Compound, Symmetry, System, Method, Remark, Result
amorphous Ga-Zn mixed oxide with a molar Ga-to-Zn ratio of 1:5, -, "O atom (neighbours Ga at 1.81 Å (which has 4 O), Zn at 1.90 Å (4 O), Zn at 1.92 Å (4 O)), defect-free, quenched sample 6, 1 eV broadening, energy scale calibrated to ZnO's measured peak", r²SCAN with half a core hole, not checked against measurements; a learned potential made the glass, oxygen K-edge photoabsorption cross section at peak 1 of 2 1.39 Mb; maximum cross-section σ_max of O K-edge absorption peak 2 of 2 0.50 Mb
zinc-blende gallium monophosphide, F-43m, "Ga-site Pt, net spin 1 μB at charge -2 and 0 μB at charge -3", HSE06, -, mass-weighted atomic displacement between the relaxed -2 and -3 charge states 2.47 amu^½ Å; maximum ionic displacement between the -2 and -3 charge states 0.11 angstrom
ferroelectric orthorhombic hafnium(IV) oxide, -, "Hf-site Si, net spin 1 μB at charge +1 and 0 μB at charge 0", HSE06, from an extrapolated curve; such values missed their lab check, "relaxation energy in charge state +1, from the equilibrium geometry of charge state 0 1.50 eV; Huang–Rhys factor on the q = +1 potential energy surface, starting from the q = 0 structure 47"
magnesium aluminium oxide spinel, Fd-3m, Mg-site Ta, HSE06, a charge may not be stable, minimum stable charge q_min -2 e
gaseous Ir(CO)(NH3), -, name: ammine(carbonyl)iridium, binary-encounter-Bethe (BEB) theory on G0W0 levels//ωB97X-D3(BJ), not checked against measurements, "σ_ion (total, electron impact, 50 eV) 14.7 Å²; σ_ion (total, electron impact, 70 eV) 15.2 Å²; σ_ion (total, electron impact, 100 eV) 14.7 Å²; σ_ion (total, electron impact, 200 eV) 11.8 Å²; σ_ion (total, electron impact, 500 eV) 6.98 Å²; σ_ion (total, electron impact, 1000 eV) 4.25 Å²"
amorphous Ga2O3, -, "Ga atom (neighbours O at 1.84, 1.86 and 1.87 Å; H at 1.52 Å; nearest metal Ga at 3.18 Å; 1.52 Å from the defect) at an O vacancy holding two H (charge 0; as two H on metals; the missing O was bonded to 3 Ga; nearest metals Ga at 1.9 Å, Ga at 2.2 Å, Ga at 2.6 Å, Ga at 2.7 Å and Ga at 2.9 Å)", HSE06 on r²SCAN geometries, such values missed their lab check; a learned potential made the glass, nuclear quadrupole coupling constant C_Q of ⁷¹Ga -22.7 MHz; quadrupolar asymmetry parameter ηQ 0.08
one Ru atom adsorbed on clean p(2×2)-reconstructed Ge(100) with asymmetric dimers, -, including any reaction with the surface, r²SCAN+rVV10, "this method missed its lab check; an atom lies within the surface; it reacts with the surface, and a lower structure may well be missing", "adatom adsorption energy vs. free atom, sign chosen so that positive means bound 6.34 eV"
Ti2AlN, P63/mmc, "C bound to the Ti vacancy, C next to 3 Al and 3 Ti, including the vacancy's formation, C taken from CH4 with release of H2, removed Ti referred to the pure element", r²SCAN, not checked against measurements; a site further from the vacancy may bind it more, solution energy E_sol excluding zero-point energy 6.02 eV; ZPE-corrected solution energy 5.45 eV
(101)-oriented alpha-cristobalite SiO2 with a silanol number of 4.9 OH/nm2 (all single silanols), -, "reaction Sn-O-H* + Zr(NMe2)4 → Sn-O-Zr(NMe2)3* + HNMe2 (next cycle's ligand exchange; following O-H* + SnCl4 → O-SnCl3* + HCl and then O-SnCl3* + H2O → O-SnCl2(OH)* + HCl and then O-SnCl2(OH)* + H2O → O-SnCl(OH)2* + HCl and then O-SnCl(OH)2* + H2O → O-Sn(OH)3* + HCl; the grafted Sn is bonded to one O and one OH of the surface), 1.63 nm² cell", r²SCAN+rVV10, the starting surface has a lower form, "net change over the step in the simulation cell's out-of-plane dipole (positive outwards, initial surface to final surface, any gas-phase product removed) 0.55 e Å"
amorphous Ga-Zn mixed oxide with a molar Ga-to-Zn ratio of 1:1, -, "Zn atom (bonded to 4 O; 3.51 Å from the defect) at an O vacancy (charge 0; the missing O was bonded to 2 Ga and 1 Zn; nearest metals Ga at 1.2 Å, Ga at 1.7 Å, Zn at 2.7 Å, Ga at 3.1 Å and Zn at 3.3 Å)", r²SCAN, such values missed their lab check; a learned potential made the glass, nuclear quadrupole coupling constant C_Q of ⁶⁷Zn 17.6 MHz; quadrupolar asymmetry parameter ηQ 0.48
elemental silicon-I, -, "Se substitutional neighboring a Zn substitutional, in its lowest form at each charge", HSE06, a charge isn't stable at this strain, "change in defect formation energy at +2% biaxial strain in the (001) plane, most favorable orientation, charge state +1, Fermi level at the VBM -34 meV"
Li on Ir's site in amorphous Ir45Ta55, -, mean over sites, RPBE on r²SCAN geometries, not checked against measurements; a learned potential made the glass; only 2 sites gave a value; sites were chosen for an easy hop of the host's atom, binding energy to a neighboring Ir vacancy (positive = attractive) -0.22 eV
one H atom on free-standing single-layer 1H-MoS2 with an opposite-face S divacancy of minimal separation, -, where it lands, HSE06-D3(BJ) on r²SCAN+rVV10 geometries, -, net magnetic moment 1 μ_B; theoretical occupied–unoccupied gap at the Brillouin-zone centre (79-atom periodic sheet) 1.11 eV
the reaction NiCl2* → NiCl* + Cl* on Al/Ni-terminated NiAl(110) precovered with 12.8 H per nm², -, 0.94 nm² cell, harmonic transition-state theory on optB88-vdW//rev-vdW-DF2, "the same calculation in rev-vdW-DF2 missed its lab check on clean surfaces' barriers; the barrier may be too high, as the path starts above the reactants' lowest state; the saddle has no imaginary mode on a rigid slab; the layer rearranges into a higher form than its reference, and a lower one may exist", "log10 of the reverse reaction rate per site in s⁻¹ at unit coverages and 300 °C 8.4; log10(reaction probability per collision from the gas) at 300 °C, site blocking by the layer ignored 0.0"
sapphire (aluminum(III) oxide), -, "Al-site Hf neighboring the Al vacancy, charge -3, spin 1/2, about C1 symmetry, nucleus: Al with 6 O at 1.85 to 2.01 Å, 3.62 Å from the atom with the most spin", HSE06, -, ²⁷Al quadrupolar coupling constant -5.81 MHz; electric field gradient asymmetry parameter 0.43; site spin magnetisation (Voronoi-cell integration) 0.006 electrons; s-orbital spin population in the atom's PAW sphere 0.003 electrons; Np↑ − Np↓ in the atom's PAW sphere 0.003 electrons; integrated d spin density inside the atomic PAW sphere 0.001 electrons
m-HfO2(001) between two Ti3AlC(001) contacts, -, "Ti atom (bonded to 2 C at 2.12 to 2.17 Å, 1 O at 2.13 Å and 2 Al at 2.78 to 2.92 Å; bonded to the added C; in the electrode's outer plane) at interstitial C (0.5 Å outside the electrode's outer plane) in a stack", PBEsol ΔSCF on r²SCAN geometries, atoms' shifts narrowly missed their lab check; one small model of the interface; the stack's own moments are left out, "Ti 2p core-level shift (CLS) referenced to the same atom in the defect-free cell 0.02 eV; initial-state contribution to the Ti 2p core-level shift relative to the same atom without the defect -0.10 eV; Ti 2p ΔBE, final-state part (with defect minus without, same atom) 0.12 eV"